First-principles data

Formula & Space group & Case & Method & Result \\
\hline
LaAuN & P4/nmm & - & AM05 & electronic density of states near the Fermi level (within about 0.4 eV) 0.335 states/eV per atom \\
Pb2Si7Ge & Cm & - & r2SCAN & electronic density of states near the Fermi level (within about 0.4 eV) 0.098 states/eV per atom; mixing energy relative to PbSi4 and PbGe4 in the Imm2 structure -5.040 meV atom⁻¹ \\
Sr2Cu3Ga4Ge & P-4m2 & Al_Ge, substitution level 1/4 & r2SCAN & electronic density of states near the Fermi level (within about 0.4 eV) 0.375 states/eV per atom \\
Sc3Se & Pnma & In_Sc (14-fold site), substitution level 1/24 & HSE06 & electronic density of states near the Fermi level (within about 0.4 eV) 0.616 states/eV per atom \\
TaMoN & P4/nmm & - & HSE12s & electronic density of states near the Fermi level (within about 0.4 eV) 0.227 states/eV per atom \\
MgIn2P2 & P6_3/mmc & As_P, substitution level 1/16 & HSE06 & electronic density of states near the Fermi level (within about 0.4 eV) 0.030 states/eV per atom \\
Ru (ruthenium metal) & R-3m & - & LDA & electronic density of states near the Fermi level (within about 0.4 eV) 0.891 states/eV per atom \\
Ti4ZnAl11 & P4mm & vanadium at the Ti position (site 1 of 4), 12.5% V doping & r2SCAN & electronic density of states near the Fermi level (within about 0.4 eV) 0.347 states/eV per atom \\
CeNi2Si2 & I4/mmm & Ce_Ni×, 25-site supercell & r2SCAN+rVV10 & electronic density of states near the Fermi level (within about 0.4 eV) 1.173 states/eV per atom \\
Ag4Al3 & R3m & V_Ag× (site 4 of 4), 28-site supercell & HSE06 & electronic density of states near the Fermi level (within about 0.4 eV) 0.246 states/eV per atom \\
CrRh2Sn & I4/mmm & Bi_Sn, substitution level 1/8 & rMS-RPBEl & electronic density of states near the Fermi level (within about 0.4 eV) 0.431 states/eV per atom; spin polarisation of the electronic states near the Fermi level 1.12 %; total spin magnetic moment of the cell 0.213 Bohr magnetons; largest atomic spin magnetic moment 3.023 Bohr magnetons \\
Pd2SnP & Pnma & S_P, substitution level 1/8 & r2SCAN & electronic density of states near the Fermi level (within about 0.4 eV) 0.304 states/eV per atom \\
Rh2Al3 & P-3m1 & - & HSE12 & electronic density of states near the Fermi level (within about 0.4 eV) 0.395 states/eV per atom \\
NbMnAu2 & P4/mmm & B_i×, 32-site supercell & HSE06 & electronic density of states near the Fermi level (within about 0.4 eV) 0.459 states/eV per atom; total spin magnetic moment of the cell 0.000 Bohr magnetons; largest atomic spin magnetic moment 4.424 Bohr magnetons \\
ZrPdTe4 & P-3m1 & - & LDA & electronic density of states near the Fermi level (within about 0.4 eV) 0.478 states/eV per atom \\
Mo3VS5Se3 & P3m1 & neutral V-on-Mo antisite (site 2 of 3), 36-atom cell & r2SCAN & electronic density of states near the Fermi level (within about 0.4 eV) 0.180 states/eV per atom; spin polarisation of the electronic states near the Fermi level -19.04 %; total spin magnetic moment of the cell 3.011 Bohr magnetons; largest atomic spin magnetic moment 0.978 Bohr magnetons \\
full-Heusler MnCo2Al & - & Ni_Co, 6.25% Ni doping & MGGAC & electronic density of states near the Fermi level (within about 0.4 eV) 0.620 states/eV per atom; spin polarisation of the electronic states near the Fermi level 25.97 %; total spin magnetic moment of the cell 33.77 Bohr magnetons; largest atomic spin magnetic moment 3.097 Bohr magnetons \\
Sc3RuGa2Al3 & P31m & - & HISS & electronic density of states near the Fermi level (within about 0.4 eV) 0.377 states/eV per atom \\
TaW3S7Se & Cm & - & rVV10 & electronic density of states near the Fermi level (within about 0.4 eV) 0.291 states/eV per atom \\
ScPtSn & P-62m & - & LDA (VWN) & electronic density of states near the Fermi level (within about 0.4 eV) 0.364 states/eV per atom \\
Mg2Pt9Sn & P4/mmm & V_Pt× (site 3 of 4), 24-site supercell & r2SCAN & electronic density of states near the Fermi level (within about 0.4 eV) 0.671 states/eV per atom \\
Y2Pt4Al3Ge & P-4m2 & V_Pt× (site 1 of 3), 30-site supercell & rMS-RPBEl & electronic density of states near the Fermi level (within about 0.4 eV) 0.465 states/eV per atom \\
L12 Ni3Ge & - & Sb_Ni, 8.33% Sb doping & r2SCAN & electronic density of states near the Fermi level (within about 0.4 eV) 0.680 states/eV per atom \\
Nb5Te4 & I4/m & - & HSE06 & electronic density of states near the Fermi level (within about 0.4 eV) 0.435 states/eV per atom \\